{"compound": "SiCl₄ on the Si-terminated (110) surface of Mo₃Si precovered with 14.8 F/nm²", "system": "1.35 nm² cell", "method": "rev-vdW-DF2", "remark": "the surface itself rearranges; the layer has a lower arrangement that the search missed; may include a further rebuilding of the surface", "r_max(Cl–Si), adsorbate-internal bonds [angstrom]": 2.04}